Computed values

[DFT-PBEsol] ordered GeS₀.₅Se₀.₂₅Te₀.₂₅ [Cm], under 0.5 GPa: lowest zone-center optical phonon frequency (negative if imaginary) = 58.41 1/cm
[PBEsol+DMFT] BaFeAsO6 [P312] (remark: not the ground state): largest local d moment surviving at long times in the paramagnet = 2.899 μ_B, highest instantaneous on-site magnetic moment of the d electrons = 3.158 μ_B
[PET-MAD-S 1.6 (machine-learned potential)] Ba₂SrIn₂AsP₃ [Cm]: bulk modulus B = 42 GPa
[r2SCANh] B2Cl3I3 [Pm], at 4.5 GPa: calculated lowest direct bandgap = 3.539 eV
[DFT-r2SCAN] Si₂CGe [P3m1], ε_biax = +2.4% in the (0001) plane, all other strains zero: average nearest-neighbour interatomic distance = 2.063 angstrom, shortest center-to-vertex distance in the C coordination polyhedron = 1.926 angstrom, distance from carbon to the furthest atom in its first coordination sphere = 2.114 angstrom
[AM05] SrPbBr3Cl [Pmm2] (remark: doubtful: the cell and its end members may not have kept one structure): excess enthalpy over a mechanical mixture of P4/mmm SrPbCl₄ and P4/mmm SrPbBr₄ = 5.260 meV per atom
[AM05] LaInSe2 [Pmn21]: electron band mass = 0.48 m0
[DFT (LDA)] MgIn₂Se₄ [I-42m]: volume per atom = 26.6 Å^3/atom
[DFT-r2SCAN] Zr2Ti3WC6 [P4/mmm]: theoretical density = 7.202 g/cm3, average nearest-neighbour interatomic distance = 2.187 angstrom, cell length a = 3.167 angstrom, lattice constant c = 13.38 angstrom, average nearest-neighbor distance at the 6-coordinate W site = 2.195 angstrom
[PET-OMat-S (machine-learned potential)] CsAlH₂ [Cmcm]: enthalpy of formation = -0.21 eV atom⁻¹
[DFT-PBEsol] WGeSi [I4mm]: enthalpy of formation = -0.21 eV atom⁻¹
[SOGGA] ordered MgSnP₁.₅As₀.₅ [C2], under biaxial strain of +2.25% in the (001) plane: energy relative to the unstrained structure = 6.781 meV per atom, mean in-plane stress (negative in compression) = 1.908 GPa